DFT results

compound, case, functional, remark, average M–OH bond length for surface OH coordinated to 2 cations [Å], average Bader charge per surface OH group with 2 cation neighbors [e], mean Bader charge of surface H2O species with no bonded cation neighbors [e], "avg. M–H2O bond length (surface H2O, bound to 1 cation) [Å]", average q_Bader of surface H2O bound to 1 cation [e]
"slab model of the monoclinic HfO2 (-111) surface (P21/c, free-standing, 5 cation layers)", 6 H2O adsorbed on each surface per 44 Å² cell, r2SCAN+rVV10, not checked against measurements, 2.20, -0.69, 0.00, 2.30, -0.01